Computed values

Within PET-MAD, anharmonic (SCPH), on a structure that the potential relaxed and DFT didn't, CsCu<sub>3</sub>TiSe<sub>4</sub> (P2<sub>1</sub>/m) (temperature: 300) is found to have a static ω<sub>min</sub> in the supercell (SCPH, ML potential, T = 300 K) of 9 cm-1, a lowest cell-doubling ω<sub>static</sub> (SCPH, 300 K, MLIP) of 9 cm-1, a static ω(Γ) of the lowest optical mode, if IR-active, at T = 300 K (SCPH, MLIP) of 34 cm-1, an anharmonicity score σ^A with quantum zero-point fluctuations at 300 K from SCPH using an MLIP of 0.29, a vibrational free energy at 300 K from SCPH with a machine-learned potential of -45.2 meV/atom and a lowest temperature of dynamical stability from SCPH with an MLIP of 0.0 K.
HfZr<sub>2</sub>C<sub>2</sub> (C2/m) (temperature: 300) was studied in PET-OMAD, anharmonic (SCPH), on a structure that the potential relaxed and DFT didn't, where its static ω<sub>min</sub> in the supercell (SCPH, ML potential, T = 300 K) equals 64 cm-1, its lowest cell-doubling ω<sub>static</sub> (SCPH, 300 K, MLIP) equals 70 cm-1, its anharmonicity score σ^A with quantum zero-point fluctuations at 300 K from SCPH using an MLIP equals 0.15, its vibrational free energy at 300 K from SCPH with a machine-learned potential equals 28.2 meV/atom, its lowest temperature of dynamical stability from SCPH with an MLIP equals 0.0 K and its anharmonicity measure σ^A at 300 K without zero-point motion (SCPH, machine-learned potential) equals 0.14.
CuAu<sub>2</sub>AsO<sub>4</sub> (P1) (temperature: 300) was studied in PET-OMAD, anharmonic (SCPH), on a structure that the potential relaxed and DFT didn't, where its static ω<sub>min</sub> in the supercell (SCPH, ML potential, T = 300 K) equals -16 cm-1, its lowest cell-doubling ω<sub>static</sub> (SCPH, 300 K, MLIP) equals -16 cm-1, its static ω(Γ) of the lowest optical mode, if IR-active, at T = 300 K (SCPH, MLIP) equals 49 cm-1, its anharmonicity score σ^A with quantum zero-point fluctuations at 300 K from SCPH using an MLIP equals 0.338 and its anharmonicity measure σ^A at 300 K without zero-point motion (SCPH, machine-learned potential) equals 0.36.